* aqueous [Sc(C2H4NO2)(OH)(H2O)4]⁺, pentagonal bipyramidal, singlet, ligand bound by 1 amine N and 1 carboxyl O; ligand, in any protonation state: glycinate: ωB97M-V/SMD//B3LYP-D4 with 12 explicit outer waters Σq_IAO(outer H2O) 0.36 e
* [Cr(C2H7O7P2)(H2O)5]²⁺ complex in water, octahedral, quartet, ligand bound by 1 phosphoryl O, protonated at alcohol O and phosphoryl O ×3; ligand, in any protonation state: 1-hydroxyethane-1,1-diphosphonate: ωB97M-V/SMD//B3LYP-D4 with 12 explicit outer waters Σq_IAO(outer H2O) 0.73 e
* [Ba(C6H5O2)(H2O)8]⁺(aq), capped square antiprismatic, singlet, ligand bound by 1 phenolic O, protonated at phenolic O; ligand, in any protonation state: catecholate: ωB97M-V/SMD//B3LYP-D4 with 12 explicit outer waters Σq_IAO(outer H2O) 0.22 e
* [Mn(C2H3O2)(H2O)5]²⁺ complex in water, octahedral, quintet, ligand bound by 1 carboxyl O; ligand, in any protonation state: acetate: ωB97M-V/SMD//B3LYP-D4 with 12 explicit outer waters Σq_IAO(outer H2O) 0.74 e
* [Ru(HSO4)(H2O)5]⁺(aq), octahedral, singlet, ligand bound by 1 sulfuryl O, protonated at sulfuryl O; ligand, in any protonation state: sulfate: ωB97M-V/SMD//B3LYP-D4 with 12 explicit outer waters Σq_IAO(outer H2O) 0.60 e
* [Ga(NH2OH)3(H2O)3]³⁺ dissolved in water, octahedral, singlet, ligand bound by 3 O on N, protonated at amine N ×3; ligand, in any protonation state: hydroxylamine: ωB97M-V/SMD//B3LYP-D4 with 12 explicit outer waters Σq_IAO(outer H2O) 0.64 e
* Ag(C2O4)(OH)²⁻ (aq), linear, singlet, ligand bound by 1 carboxyl O; ligand, in any protonation state: oxalate: ωB97M-V/SMD//B3LYP-D4 with 12 explicit outer waters Σq_IAO(outer H2O) -0.64 e